Simulation summary

NiY2Ge6 (Cmmm); r2SCAN; mean Bader charge on yttrium atoms: 1.63 e; mean Bader charge on nickel atoms: -0.37 e; mean Bader charge on germanium atoms: -0.48 e
CrMgB4 (P6/mmm); r2SCAN; mean Bader charge on magnesium atoms: 1.68 e; mean Bader charge on chromium atoms: 1.18 e; mean Bader charge on boron atoms: -0.71 e
Zn2AuHf (P4/mmm); r2SCAN; mean Bader charge on hafnium atoms: 1.62 e; mean Bader charge on gold atoms: -1.35 e; mean Bader charge on zinc atoms: -0.14 e
CsInS2O8 (P-3); r2SCAN; mean Bader charge on cesium atoms: 0.93 e; mean Bader charge on indium atoms: 2.17 e; mean Bader charge on sulfur atoms: 4.10 e; mean Bader charge on oxygen atoms: -1.41 e
ZrMgK2Se4 (P2/m); r2SCAN+rVV10; mean Bader charge on potassium atoms: 0.79 e; mean Bader charge on magnesium atoms: 1.69 e; mean Bader charge on zirconium atoms: 2.10 e; mean Bader charge on selenium atoms: -1.34 e
Cd2Cu2Ba2S5 (C2/m); r2SCAN; mean Bader charge on barium atoms: 1.49 e; mean Bader charge on copper atoms: 0.40 e; mean Bader charge on cadmium atoms: 0.91 e; mean Bader charge on sulfur atoms: -1.12 e
GaCa4Sb (Pnma); r2SCAN; mean Bader charge on calcium atoms: 1.30 e; mean Bader charge on gallium atoms: -2.95 e; mean Bader charge on antimony atoms: -2.24 e
BiNa5O5 (C2/m); r2SCAN; mean Bader charge on sodium atoms: 0.85 e; mean Bader charge on bismuth atoms: 2.46 e; mean Bader charge on oxygen atoms: -1.35 e
Ag6TeS2 (C2/c); r2SCAN; mean Bader charge on silver atoms: 0.29 e; mean Bader charge on tellurium atoms: -0.28 e; mean Bader charge on sulfur atoms: -0.72 e
C6H3Li2N3O7 (P21); r2SCAN+rVV10; mean Bader charge on lithium atoms: 0.91 e; mean Bader charge on carbon atoms: 0.97 e; mean Bader charge on oxygen atoms: -0.99 e; mean Bader charge on nitrogen atoms: -0.55 e; mean Bader charge on hydrogen atoms: 0.30 e
Ag2HgSnSe3S (Cm); r2SCAN+rVV10; mean Bader charge on silver atoms: 0.35 e; mean Bader charge on mercury atoms: 0.47 e; mean Bader charge on tin atoms: 1.34 e; mean Bader charge on selenium atoms: -0.58 e; mean Bader charge on sulfur atoms: -0.77 e
NiCoZr2 (P-1); r2SCAN; mean Bader charge on zirconium atoms: 1.40 e; mean Bader charge on cobalt atoms: -1.42 e; mean Bader charge on nickel atoms: -1.37 e
Sb2Se3 (antimony triselenide) (C2/m); r2SCAN+rVV10; mean Bader charge on antimony atoms: 0.97 e; mean Bader charge on selenium atoms: -0.65 e
AuPtY2 (P21/m); r2SCAN; mean Bader charge on yttrium atoms: 1.74 e; mean Bader charge on platinum atoms: -1.92 e; mean Bader charge on gold atoms: -1.57 e
AlPd6Mo (P4/mmm); r2SCAN; mean Bader charge on molybdenum atoms: 1.05 e; mean Bader charge on palladium atoms: -0.45 e; mean Bader charge on aluminum atoms: 1.63 e
MnCa3N3 (P63/m); r2SCAN; mean Bader charge on calcium atoms: 1.44 e; mean Bader charge on manganese atoms: 0.79 e; mean Bader charge on nitrogen atoms: -1.70 e